First-principles data

Task: estimate the rVV10 result for an antimony-for-tellurium substitution (site 2 of 3) in Mo4S2Se3Te3 (P1) (1 out of 6) (remark: doubtful: it relaxed to a cell whose proportions differ from the given one's by over 8%).
Answer: ΔE_sub 1.0 eV

Task: estimate the HSE06 result for a tin-for-germanium substitution (site 5 of 5) in Ge13Si (R3) (1 out of 52).
Answer: ΔE_sub 0.3 eV

Q: What does MACE-MPA-0 (machine-learned potential) give for a cobalt-for-platinum substitution (10-fold site) in YScPt2 (P21/m) (1 out of 16)?
A: The ΔE_sub is 2.1 eV.

Q: What does HSE06 give for an iridium-for-gallium substitution in rock-salt GaN (Fm-3m) (1 out of 27)?
A: The ΔE_sub is 2.0 eV.